With G0W0 from r²SCAN (with r²SCAN's spin-orbit coupling added), we obtain for petzite AuAg3Te2 a calculated lowest direct G₀W₀ quasiparticle gap including SOC of 0.40 eV and a lowest direct bandgap relative to the fundamental bandgap (one-shot GW with spin-orbit interaction) of 0.03 eV.